DFT results

formula  case  functional  remark  free-surface segregation energy (interstitial, bulk NiSi₂ reference, solute on the NiSi₂ fracture face, negative = binding) [eV]
interstitial C in the coincidence interface between Ta-terminated WC-type TaN(0001) and Si-terminated NiSi₂(111)  one solute atom per 0.88 nm², matched at 7:12 surface cells, rotated by 10.9°, TaN strained by -1% and -1%  DFT (r2SCAN)  not checked against measurements; an idealized interface, with no sites tried inside the TaN; the host has moments that may be an artifact; the conductor would break within itself first  -1.31
interstitial B at the coincidence interface of Si-terminated NiSi2(111) with Ti-terminated TiN(111)  one solute atom per 0.88 nm², matched at 7:12 surface cells, rotated by 10.9°, TiN strained by -2.8% and -2.8%  DFT (r2SCAN)  not checked against measurements; an idealized interface, with no sites tried inside the TiN; the conductor would break within itself first; a host atom has crossed to the other face  -3.04